Simulation summary

## hexagonal lanthana, Cr dopant on a La site (Cr(La)), charge -2, spin 5/2, about C1 symmetry, nucleus: La with 8 O at 2.35 to 2.92 Å, 5.52 Å from the atom with the most spin
HSE06 hybrid DFT results
remark: hardly checked against measurements for such a metal; this charge is never the stable one; the ground state is unsure; the isotropic part lacks core polarization
principal ¹³⁹La hyperfine value (smallest in size): 1.98 MHz
principal ¹³⁹La hyperfine value (middle in size): 2.02 MHz
principal ¹³⁹La hyperfine value (largest in size): 2.79 MHz